DFT results

Calculations on the hexagonal Mn$_{3}$Ge (0001) surface (P6$_{3}$/mmc) (8.2 Å film) with GGA-PBEsol yield a surface energy of 2.19 J/m2.
Calculations on the orthorhombic BaSi (100) surface (Cmcm) (7.6 Å film) with GGA-PBE yield a surface energy of 0.79 J/m2.
With r²SCAN, we obtain for the (100) surface of SrBiO2I (Cmcm) (5.9 Å film) a surface energy of 0.73 J/m2.
With RPBE, we obtain for the orthorhombic Ta$_{3}$N$_{5}$ (001) surface (5.1 Å film) (remark: doubtful: it includes the strain energy of another functional's geometry) a surface energy of 1.60 J/m2.
With MACE-MPA-0 (machine-learned potential), we obtain for the (110) surface of TiCoCu2 (Pmmm) (8.7 Å film) a surface energy of 1.43 J/m2.
With PET-MAD-S 1.6 (machine-learned potential), we obtain for the rhombohedral InBP$_{2}$ (11$\bar{2}$0) surface (R3m) (7.3 Å film) a surface energy of 0.31 J/m2.
Calculations on the (010) surface of SnSiO4 (Cmmm) (9.7 Å film) with LDA yield a surface energy of 1.60 J/m2.
Calculations on the (10-10) surface of Hf2ZrCN2 (P-3m1) (5.6 Å film) with SevenNet-l3i5 (machine-learned potential) yield a surface energy of 2.56 J/m2.
Calculations on the D0a TaNi$_{3}$ (100) surface (4.2 Å film) with SevenNet-l3i5 (machine-learned potential) yield a surface energy of 1.53 J/m2.
Calculations on the (11-20) surface of Ni3CuSn2 (P-6m2) (6.5 Å film) with GGA-PBE yield a surface energy of 0.89 J/m2.
With SevenNet-0 (machine-learned potential), we obtain for the orthorhombic CdBiS$_{2}$Cl (001) surface (Pnma) (12.5 Å film) a surface energy of 0.26 J/m2.
Calculations on the (110) surface of orthorhombic tridymite (SiO$_{2}$) (C222$_{1}$) (13.1 Å film) with LDA (remark: doubtful: it includes the strain energy of another functional's geometry) yield a surface energy of 2.02 J/m2. As measured, SiO2 (amorphous) has a mean surface energy of 0.259 J/m² (296 K, surface in air, HF solution calorimetry).